Simulation summary

formula & space group & system & functional & remark & WF [eV] \\
\hline
Hf$_2$As & No. 189 & (10$\bar{1}$0)-oriented surface, 12.5 Å film & LDA & - & 4.16 \\
CuAg$_8$ & - & (001) film, about 11 Å thick ({311} on the underlying cubic axes), with Hg for the outermost Ag & MS-B86bl & doubtful & 4.16 \\
Ge2C & I41/amd & (110) surface, 3.7 Å film & rMS-RPBEl & - & 4.64 \\
YMg$_5$ & No. 123 & (1 0 1)-oriented surface, 10.0 Å film & TM & - & 3.66 \\
GaInTe$_2$ & - & zinc atom occupying an indium lattice site (Zn$_{In}$) in a sheet, 1 in 9 & r2SCAN+rVV10 & doubtful & 5.45 \\
CuPtMg$_4$ & No. 97 & (1 0 0)-oriented surface, 9.6 Å film & r2SCAN+D3(BJ)-ATM & - & 3.37 \\
AlPt$_2$Y & No. 166 & (11$\bar{2}$0)-oriented surface, 6.5 Å film & HSE06 & - & 4.07 \\
Cu$_4$Pd$_5$W & No. 123 & (1 1 0)-oriented surface, 7.9 Å film & r2SCAN+SOC & - & 4.84 \\